PET-OMat-S (machine-learned potential) predicts that CuAuSb [Pmm2, #25] has a bulk elastic modulus of 91 GPa. PET-OMat-S (machine-learned potential) predicts that GaBNP [Pmn2₁, #31] has a bulk elastic modulus of 151 GPa. LDA predicts that Ba₂Se₃S [Pc, #7] has a bulk elastic modulus of 40 GPa. r2SCAN gives Ge3As4 [P-43m] a bulk elastic modulus of 56 GPa. MACE-MPA-0 (machine-learned potential) gives BiSc₂O₄Br [P4/mmm, #123] a bulk elastic modulus of 83 GPa. PET-OMat-S (machine-learned potential) gives In2Ga4As5Sb [P3m1] a bulk elastic modulus of 50 GPa. PET-MAD-S 1.6 (machine-learned potential) gives CsLaSi4 [C2221] a bulk elastic modulus of 55 GPa. PET-OMat-S (machine-learned potential) gives Ni₂GeSi [Pmc2₁, #26] a bulk elastic modulus of 148 GPa. PBEsol predicts that Ga₂PAs [Pmn2₁, #31] has a bulk elastic modulus of 77 GPa. PET-MAD-S 1.6 (machine-learned potential) predicts that In3NPAs [P3m1] has a bulk elastic modulus of 74 GPa. PBE predicts that Al₃RhIr₂ [P3̄m1, #164] has a bulk elastic modulus of 218 GPa. SevenNet-l3i5 (machine-learned potential) predicts that Pd₂Co₂V₃TiSi₄ [Pm, #6] has a bulk elastic modulus of 183 GPa.